First-principles data

In₂Ga₂AlAs₅ (indium gallium aluminum arsenide) in F222, Imm2 ordering, 0% unlike pairs
functional: PBEsol
E_rel (reference: Imm2 ordering, 40% unlike pairs): 1.991 meV atom⁻¹